Calculated properties

At the HSE06 with spin-orbit coupling level, Na₂AuBi (No. 194) shows an Eg (HSE06+SOC) of 0.63 eV.

At the HSE06 with spin-orbit coupling level, NaBi2H2I (P-3m1) shows an Eg (HSE06+SOC) of 0.49 eV and a topologically nontrivial band gap calculated with HSE06 of 0.49 eV.

According to HSE06 with spin-orbit coupling, BaGe₂I₄ (No. 164) has an Eg (HSE06+SOC) of 0.33 eV and a topologically nontrivial band gap calculated with HSE06 of 0.33 eV.

At the HSE06 with spin-orbit coupling level, Na₂LiSb (No. 194) shows an Eg (HSE06+SOC) of 1.13 eV and an E_inv (HSE06, negative for inverted bands) of 1.13 eV.

According to HSE06 with spin-orbit coupling, CaScSbTe (No. 123) has an Eg (HSE06+SOC) of 0.00 eV, an E_inv (HSE06, negative for inverted bands) of -0.33 eV and a topologically nontrivial band gap calculated with HSE06 of 0.00 eV.

At the HSE06 with spin-orbit coupling level, KAuPo (No. 129) shows an Eg (HSE06+SOC) of 0.00 eV, an E_inv (HSE06, negative for inverted bands) of -0.44 eV and a topologically nontrivial band gap calculated with HSE06 of 0.00 eV.

According to HSE06 with spin-orbit coupling, LaSbPo (No. 11) has an Eg (HSE06+SOC) of 0.00 eV and a topologically nontrivial band gap calculated with HSE06 of 0.00 eV.

According to HSE06 with spin-orbit coupling, anti-K2NiF4-type Ba₄Bi₂O has an Eg (HSE06+SOC) of 0.52 eV, an E_inv (HSE06, negative for inverted bands) of 0.52 eV and a topologically nontrivial band gap calculated with HSE06 of 0.00 eV.

At the HSE06 with spin-orbit coupling level, SrPoO₃ (No. 62) shows an Eg (HSE06+SOC) of 0.66 eV, an E_inv (HSE06, negative for inverted bands) of -0.68 eV and a topologically nontrivial band gap calculated with HSE06 of 0.66 eV.

According to HSE06 with spin-orbit coupling, MgAgAs-type ScAuSn has an Eg (HSE06+SOC) of 0.16 eV and an E_inv (HSE06, negative for inverted bands) of 2.09 eV.

At the HSE06 with spin-orbit coupling level, PbZrTe (P4/nmm) shows an Eg (HSE06+SOC) of 0.00 eV.

According to HSE06 with spin-orbit coupling, KAuPo₂ (No. 127) has an Eg (HSE06+SOC) of 0.00 eV, an E_inv (HSE06, negative for inverted bands) of 0.81 eV and a topologically nontrivial band gap calculated with HSE06 of 0.00 eV.

According to HSE06 with spin-orbit coupling, Na₂LiAg₃Bi₂ (No. 191) has an Eg (HSE06+SOC) of 0.70 eV and a topologically nontrivial band gap calculated with HSE06 of 0.70 eV.

According to HSE06 with spin-orbit coupling, altaite (PbTe) has an Eg (HSE06+SOC) of 0.19 eV and an E_inv (HSE06, negative for inverted bands) of 0.19 eV.

According to HSE06 with spin-orbit coupling, Sn₄Po₃Te (No. 221) has an Eg (HSE06+SOC) of 0.00 eV and a topologically nontrivial band gap calculated with HSE06 of 0.00 eV.

According to HSE06 with spin-orbit coupling, CdSb₂Se (No. 194) has an Eg (HSE06+SOC) of 0.24 eV, an E_inv (HSE06, negative for inverted bands) of -0.62 eV and a topologically nontrivial band gap calculated with HSE06 of 0.24 eV.